Computed values

Calculations on cyclo[C(CHC)CHCHCHCH] adsorbed on Ru(0001) precovered with 2.0 CN per nm² (surface cell area 1.02 nm²) with optB88-vdW//rev-vdW-DF2 (remark: the same calculation in rev-vdW-DF2 missed its lab check on clean surfaces) yield a formation energy (against CH4(g) and H2(g)) of 5.71 eV and a change in adsorption energy from the clean surface (positive if weaker) of -0.06 eV. Calculations on CH3C(CH2)(CH3)N adspecies on the Si termination of tetragonal MoSi2(112) with RPBE//rev-vdW-DF2 (remark: the same calculation in rev-vdW-DF2 missed its lab check; the surface itself rearranges) yield a formation energy (against CH4(g), NH3(g) and H2(g)) of 3.68 eV. With r2SCAN+rVV10//rev-vdW-DF2, we obtain for Rh(cyclo[CCH2CH2CHCHCH2CH2CH])(EtCp) adsorbed on Rh(211) (remark: the same calculation in rev-vdW-DF2 missed its lab check; the slab's lower magnetic state isn't used) a formation energy (against Rh(s), CH4(g) and H2(g)) of 13.28 eV. With RPBE//rev-vdW-DF2, we obtain for the MoO(C6H6)/Mo(321) adsorption system (remark: the same calculation in rev-vdW-DF2 missed its lab check) a formation energy (against Mo(s), CH4(g), H2O(g) and H2(g)) of 4.82 eV. With HSE06, we obtain for F on O's site in amorphous InGaZnO4 of low density (5.24 g/cm³) (mean over 3 sites with 1 In + 2 Zn around the defect's anion, Fermi level at the conduction band minimum, against ½F2 and ½O2) (remark: a learned potential made the glass; not checked against measurements; some of its traps are shallow in r2SCAN, and may ionise in a larger cell) a formation energy (charge -1) of 0.11 eV. Calculations on atomic C on CO-precovered Ir(111) (3.9 CO/nm²) (surface cell area 1.03 nm²) with RPBE//rev-vdW-DF2 (remark: the same calculation in rev-vdW-DF2 missed its lab check on clean surfaces) yield a formation energy (against CH4(g) and H2(g)) of 1.98 eV and a change in adsorption energy from the clean surface (positive if weaker) of 0.24 eV. With RPBE//rev-vdW-DF2, we obtain for CH3CHC adsorbed on Al/Sc-terminated Al3Sc(111) (remark: the same calculation in rev-vdW-DF2 missed its lab check) a formation energy (against CH4(g) and H2(g)) of 3.53 eV. Calculations on Ta(NH2)Cp adsorbed on N-terminated ε-TaN(10-11) with optB88-vdW//rev-vdW-DF2 (remark: the same calculation in rev-vdW-DF2 missed its lab check) yield a formation energy (against Ta(s), CH4(g), NH3(g) and H2(g)) of 2.30 eV. Calculations on MoO(NH2)Cl adsorbed on Mo/N-terminated β-Mo2N(001) with RPBE//rev-vdW-DF2 (remark: the same calculation in rev-vdW-DF2 missed its lab check) yield a formation energy (against Mo(s), HCl(g), NH3(g), H2O(g) and H2(g)) of -2.23 eV. With r2SCAN+rVV10//rev-vdW-DF2, we obtain for AlClI3 on the γ-TiAl(110) surface terminated by Al (remark: the same calculation in rev-vdW-DF2 missed its lab check; a bond is so stretched that an adsorbate may be little more than its pieces; the slab's lower magnetic state isn't used) a formation energy (against Al(s), HCl(g), HI(g) and H2(g)) of -5.98 eV. Calculations on Ru(C2H4)Cl3 adsorbed on Al-terminated RuAl(100) with optB88-vdW//rev-vdW-DF2 (remark: the same calculation in rev-vdW-DF2 missed its lab check; the program warned about an electronic state) yield a formation energy (against Ru(s), CH4(g), HCl(g) and H2(g)) of -3.03 eV. With r2SCAN+rVV10//rev-vdW-DF2, we obtain for CHCN* on Si-terminated NiSi2(111) (remark: the same calculation in rev-vdW-DF2 missed its lab check) a formation energy (against CH4(g), NH3(g) and H2(g)) of 3.96 eV. Calculations on one added water molecule (whole or as two hydroxyls) in amorphous In-Ga oxide (In:Ga = 1:1) (at a site beside a void where it rests at charge 0 as two hydroxyls, with O bonded to In at 2.16 Å, In at 2.16 Å, Ga at 2.17 Å, and O bonded to Ga at 2.09 Å, In at 2.18 Å, Fermi level at the conduction band minimum, against water vapour) with HISS (remark: a learned potential made the glass; not checked against measurements, and a related check on crystals missed; without dispersion; one site in one model) yield a formation energy (charge 0) of -0.89 eV. Calculations on SiH* on Si-terminated C54-TiSi2(111) with r2SCAN+rVV10//rev-vdW-DF2 (remark: the same calculation in rev-vdW-DF2 missed its lab check) yield a formation energy (against SiH4(g) and H2(g)) of -0.06 eV. Calculations on a Ge vacancy near the interface of SiO2 on Si0.75Ge0.25(001) strained to Si (2.1 Å into the Si0.75Ge0.25 from interface 1, at a site bonded to 1 Ge + 3 Si, Fermi level at the VBM of Si0.75Ge0.25, against Ge) with r²SCAN (remark: one site in one model; not checked against measurements) yield a formation energy (charge +1) of 2.29 eV and a formation energy (charge -2) of 2.97 eV.